Calculated properties

Si(110), with one H on each top Si atom, etch step H(g) → H (on the site's neighbour Si), with the surface's Si-Si parted (the first reaction of H• near the Si-Si chain bond of (*Si)(*SiH)2SiH), 1.25 nm² cell by HSE06-D3(BJ)//r²SCAN+rVV10 with a CCSD(T) cluster correction (remark: not checked against measurements) => energy of reaction (infinitely separated reactants to product) -0.89 eV
Al(acac)* → Al* + acac* on the Al/Ru-terminated RuAl(110) surface, acac: acetylacetonate by optB88-vdW//rev-vdW-DF2 (remark: this method puts whole depositions too far uphill) => reaction energy with each species adsorbed separately 0.59 eV
amorphous Si<sub>2</sub>N<sub>2</sub>O with NH<sub>2</sub>, OH and NH surface densities of 1.7, 3.4 and 3.4 nm⁻², respectively, etch step (*NH)2(*O)Si(OH) + HCl(g) → (*NH)2(*O)SiCl + H2O(g) (HCl replacing OH), at the Si atom initially bonded to two O (1.62, 1.66 Å) and two N (1.70, 1.73 Å), 1.62 Å bond cleaved, 1.18 nm² surface cell by HSE06-D3(BJ)//r²SCAN+rVV10 (remark: not checked against measurements; its edge-sharing tetrahedra may be unusually reactive; one patch of a glass that a learned potential made; one site of one small amorphous model; the surface is metastable, as it has a lower form) => ΣE(isolated products) − ΣE(isolated reactants) 0.14 eV, adsorbed product complex energy with respect to the isolated reactants -0.26 eV, desorption energy E<sub>des</sub> of the volatile product 0.40 eV
the reaction CH3CH2CH3* → CH3CHCH3* + H* on W(110) by optB88-vdW//rev-vdW-DF2 (remark: not checked against measurements) => reaction energy with each species adsorbed separately -0.31 eV